DFT results

La<sub>2</sub>Ag<sub>2</sub>Al (Immm), on the lattice of Ca2Ag2Al by DFT (r2SCAN) (remark: without LO-TO splitting) => highest Γ-point phonon frequency 280 1/cm
TaCu<sub>3</sub> (Pm-3m), on the lattice of VCu3 by hybrid DFT (HSE06) => calculated bandgap 0.00 eV
Pd<sub>2</sub>AgZn (Fm-3m), at 16 GPa by MS2 => density of electronic states g(E) within roughly 0.2 eV on either side of the Fermi level 0.162 states/eV per atom, mean magnitude of the group velocity on the Fermi surface 10.66 10⁵ m/s
ordered AgI<sub>0.5</sub>Cl<sub>0.5</sub> (P4/mmm) by r2SCAN+D3(BJ) => V/N 24.7 Å³ per atom
Pb<sub>2</sub>AlTaO<sub>6</sub> (Fm-3m) by DFT (LDA) => B<sub>0</sub> 203 GPa
KPN2 (Fd-3m) by GAM => G<sub>Hill</sub> 110.2 GPa, E<sub>VRH</sub> 274.5 GPa, elastic tensor component C<sub>11</sub> 263.2 GPa, elastic tensor component C<sub>12</sub> 137.6 GPa, elastic tensor component C<sub>44</sub> 160.7 GPa
Rb<sub>2</sub>ThPbS<sub>4</sub> (P2/m) by MS0 => calculated bandgap 2.34 eV
NbNiSn (F-43m) by r2SCAN+rVV10 => density of electronic states g(E) within roughly 0.2 eV on either side of the Fermi level 1.128 states/eV per atom, mean magnitude of the group velocity on the Fermi surface 2.438 10⁵ m/s
CaAgSI (R-3m) by HSE06+D3 => calculated E<sub>g</sub> (direct) 2.665 eV
Sc2O (P63mc) by MACE-MPA-0 (machine-learned potential) => V/N 15.7 Å³ per atom
Na<sub>2</sub>GaAlO<sub>4</sub> (I-4) by DFT (LDA) => B<sub>0</sub> 82 GPa
BaInAlGe2 (P3m1) by DFT-PBEsol => D<sub>calc</sub> 5.419 g/cm3, mean NN distance 2.787 angstrom, unit-cell edge length a 4.409 angstrom, cell parameter along the c axis 7.725 angstrom, average nearest-neighbor distance at the 6-coordinate Ba site 3.292 angstrom
ordered Hg<sub>0.2</sub>Zn<sub>0.8</sub>Te (R3m), +1.5% uniaxial strain along [1-100] by DFT-PBEsol => strain-induced change in total energy 1.168 meV atom⁻¹, σ<sub>uniaxial</sub> (tensile > 0) 0.860 GPa
ThCr2Si2-type SrCo<sub>2</sub>Si<sub>2</sub> (I4/mmm), +1% biaxial strain in the (001) plane, other dimensions held by MACE-MPA-0 (machine-learned potential) => lowest q = 0 optical phonon frequency ν<sub>opt</sub> (minus sign if imaginary) 138.3 1/cm
NiSn (P6/mmm) by DFT (r2SCAN) => lowest q = 0 optical phonon frequency ν<sub>opt</sub> (minus sign if imaginary) 86.15 1/cm
L10 IrMn (P4/mmm), +1.5% uniaxial strain along [001] by SevenNet-l3i5 (machine-learned potential) => maximum zone-centre phonon frequency ω<sub>max</sub> of the modelled cell 195.1 1/cm, strain-induced change in total energy 2.004 meV atom⁻¹, σ<sub>uniaxial</sub> (tensile > 0) 3.268 GPa